pyrochroite Mn(OH)2 [P-3m1] by r2SCAN+U+rVV10 -> shear modulus G 33 GPa, Young's modulus E 83 GPa
δ-TaN [No. 225] by r2SCAN+rVV10 -> net magnetization 0.00 μB/atom